Simulation summary

With r2SCAN, we obtain for Mg8GaSn2 intermetallic (space group C2/m, no. 12) a formation energy of -0.09 eV/atom.
Calculations on MgAg2Al2 intermetallic (space group C2/m, no. 12) with r2SCAN yield a formation energy of -0.07 eV/atom.
With r2SCAN, we obtain for sodium zinc antimonide (space group P4/nmm, no. 129) a formation energy of -0.41 eV/atom.
With r2SCAN, we obtain for BiNpO4(OH)2 (space group P-1) a formation energy of -1.79 eV/atom.
With r2SCAN, we obtain for lanthanum bismuth oxide (LaBiO4) (space group C2/c, no. 15) a formation energy of -2.16 eV/atom.
Calculations on Zr4TiZn intermetallic (space group P4/mmm, no. 123) with r2SCAN yield a formation energy of -0.06 eV/atom.
Calculations on Sc2PtAu6 (space group C2/m) with r2SCAN yield a formation energy of -0.62 eV/atom.
With r2SCAN, we obtain for magnesium hafnium boride (MgHfB4) (space group P6/mmm, no. 191) a formation energy of -0.60 eV/atom.
With r2SCAN, we obtain for iron cobalt germanide (Fe6CoGe) (space group R-3m, no. 166) a formation energy of -0.08 eV/atom.
Calculations on Ba4OP2 (space group I4mm, no. 107) with r2SCAN+rVV10 yield a formation energy of -1.71 eV/atom.
Calculations on AgCu(SO4)2 (space group R-3) with r2SCAN yield a formation energy of -1.07 eV/atom.
With r2SCAN+U, we obtain for barium lead plutonium oxide (Ba2PbPuO6) (space group Fm-3m, no. 225) a formation energy of -2.69 eV/atom.